DFT results

Within r2SCAN, at 300 K with vibrations, Th2ZrNbSb2 (Immm) is found to have a r2SCAN volume at 300 K including vibrational effects of 26.45 Å^3/atom.
Within r2SCAN, at 300 K with vibrations, TaAu₂ intermetallic (I4/mmm) is found to have a r2SCAN volume at 300 K including vibrational effects of 17.58 Å^3/atom.
GaO (Pnnm) was studied in r2SCAN+rVV10, at 300 K with vibrations, where its r2SCAN volume at 300 K including vibrational effects equals 14.10 Å^3/atom.
Be2Al6O11 (P-1) was studied in r2SCAN, at 300 K with vibrations, where its r2SCAN volume at 300 K including vibrational effects equals 8.40 Å^3/atom.